DFT results

HSE06 predicts that platinum at the iron position (Pt(Fe)) in Fe2B (space group I4/mcm, no. 140) (substituted fraction x = 1/16) has a density of states within about 0.4 eV of the Fermi energy of 0.299 states/eV per atom, a spin polarization near the Fermi level of -20.68 %, a cell spin magnetic moment of 40.84 Bohr magnetons and a maximum spin magnetic moment on a single atom of 3.042 Bohr magnetons.
vdW-DF2 gives phosphorus at the nitrogen position (P(N)) in Sc3AlN2 (space group P63/mmc, no. 194) (substituted fraction x = 1/16) a density of states within about 0.4 eV of the Fermi energy of 0.375 states/eV per atom.
LAK gives a neutral iridium-on-aluminum antisite (Ir(Al)) in Mg2IrAl3 (space group P63/mmc, no. 194) (supercell size: 36 atoms) a density of states within about 0.4 eV of the Fermi energy of 0.376 states/eV per atom.
HISS predicts that NbTi3Si3Ge (space group Pm, no. 6) has a density of states within about 0.4 eV of the Fermi energy of 0.362 states/eV per atom.
optB88-vdW gives Nb14WMn (space group P4/mmm, no. 123) a density of states within about 0.4 eV of the Fermi energy of 1.227 states/eV per atom.
HSE06+D3(BJ) predicts that Zr3Te2 (space group I4/mmm, no. 139) has a density of states within about 0.4 eV of the Fermi energy of 0.413 states/eV per atom.
MS0 predicts that a neutral vanadium-on-molybdenum antisite (next to 1 V and 7 W) in VW5Mo6 (space group Immm, no. 71) (supercell size: 24 atoms) has a density of states within about 0.4 eV of the Fermi energy of 0.478 states/eV per atom.
MGGAC predicts that a neutral Al vacancy in CaCuZnAl (space group R3m) (32-atom cell) has a density of states within about 0.4 eV of the Fermi energy of 0.400 states/eV per atom.
WC predicts that NbRhAs2 (space group Pnma, no. 62) has a density of states within about 0.4 eV of the Fermi energy of 0.498 states/eV per atom.
LDA gives Ba2ScPd4Sb3 (space group P-4m2, no. 115) a density of states within about 0.4 eV of the Fermi energy of 0.570 states/eV per atom.
HSE12s predicts that KAu3Sn3 (space group Pmmn, no. 59) has a density of states within about 0.4 eV of the Fermi energy of 0.298 states/eV per atom.
LDA gives V substituting for Ta in TaMoN (space group P4/nmm) (1 in 8) a density of states within about 0.4 eV of the Fermi energy of 0.323 states/eV per atom.